First-principles data

[r2SCAN] Na2SiSeO6 (R3), on the lattice of Na2SiTeO6: calculated lowest direct band-gap energy E_dir = 3.044 eV
[AM05] triclinic Zn₂ScSbS₃O₃ (P1) (remark: doubtful): average electron effective mass = 1.09 m_e
[EAM (force field)] Pt3Au5 (R-3m): volume = 16.2 Å3/atom
[r2SCAN] monoclinic InHg₂AgS₄ (Cm): ΔE_f = -0.39 eV per atom